{"formula": "CsPb2MnCl8", "sg": "P-1", "xc": "r2SCAN+U+rVV10", "sizes of spin moments (with spin-orbit coupling, Mn) [μB]": 3.76}